Computed values

AuGeTe2 (space group Pmm2); r2SCAN+rVV10; d_NN(Ge–Te) 2.80 Å; d_NN(Au–Te) 2.89 Å
Mg2GaAs (space group R-3m, No. 166); r2SCAN; gallium electric field gradient (V_zz) 2.75 ×10²¹ V/m²; EFG asymmetry parameter η at the Ga site 0.00; magnitude of the Ga quadrupole coupling constant 11.4 MHz; highest zero-field quadrupole resonance frequency of the Ga nuclei 5.68 MHz; arsenic electric field gradient (V_zz) 3.48 ×10²¹ V/m²; EFG asymmetry parameter η at the As site 0.00
BaZnMo2O8 (space group P-3m1, No. 164); r2SCAN+SOC; valence-band spin splitting 0.00 meV; coefficient α of the SOC-induced valence-band spin splitting 0.00 eV Å; spin splitting of the conduction band 0.00 meV; linear spin-splitting coefficient of the conduction band 0.00 eV Å
C19H11BrN2O3 (space group P-1); r2SCAN+rVV10; d_NN(H–N) 1.02 Å; d_NN(C–H) 1.08 Å; d_NN(C–N) 1.16 Å; d_NN(C–O) 1.22 Å; closest C–C contact distance 1.36 Å; d_NN(C–Br) 1.91 Å
BaInMoF6 (space group P-3, No. 147); r2SCAN+U; E(VB) − E(VB−1) in the spin channel of the valence-band maximum 0.21 eV
Ba2AlSbAs (space group P21/m, No. 11); r2SCAN+rVV10; E_form -1.02 eV/atom
Pd5AlSe (space group P4/mmm, No. 123); r2SCAN; d_NN(Pd–Se) 2.58 Å; d_NN(Pd–Al) 2.71 Å; closest Pd–Pd contact distance 2.71 Å
LaY3Se4 (space group Pm-3m); r2SCAN+rVV10; lightness (L*) 74; a* (CIELAB colour) 8; b* coordinate in CIELAB colour space 38; C*_ab 39